Simulation summary

| Compound | Symmetry | Case | Theory | Result |
|---|---|---|---|---|
| D019 Ni3In | - | Al_In center, on 1 of 6 sublattice sites | HSE03 | density of states within about 0.4 eV of the Fermi level 0.405 states/eV per atom; spin polarisation near the Fermi level -35.60 %; largest spin moment on one atom 0.690 μB |
| Nb4V2C3 | - | (10-10)-cut slab, ~9 Å thick ({11-20} of the parent hexagonal lattice), outermost Nb replaced by Ta | HISS | theoretical band gap 0.0 eV |
| WSi5C6 | Pmm2 | neutral W vacancy, 48-atom cell, from the pure elements | r2SCAN | defect formation energy 1.8 eV |
| orthorhombic RbCu2Br3 | Cmcm | neutral v_Cu center, periodic cell with 24 atoms | r²SCAN+D3(BJ) | net spin moment of the cell 1 μB; largest spin moment on one atom 0.146 μB |
| trigonal ordered Sn0.25Si0.75 | P3m1 | As_Sn center (site 2 of 2), on 1 of 8 sublattice sites | PET-OMAD-S (machine-learned potential) | substitution energy -0.1 eV |
| GeSi7 | R-3m | Al substituting for Si (next to 6 Si), 1 in 28 | MN12-SX | density of states within about 0.4 eV of the Fermi level 0.411 states/eV per atom |
| orthorhombic CaSn2O3 | Pnma | N_O center (site 2 of 2), 8.33% N substitution | vdW-DF2 | theoretical widest gap near the Fermi level 1.222 eV; theoretical gap between filled and empty levels 0.207 eV |
| rhombohedral HfZrVSe6 | R3 | - | HISS | theoretical band gap 0.0 eV |